Calculations on Sc<sub>6</sub>AsS<sub>3</sub> (P2<sub>1</sub>/m) with r2SCAN yield a (ρλ)_max (worst transport axis) of 40.8 ×10⁻¹⁶ Ω m².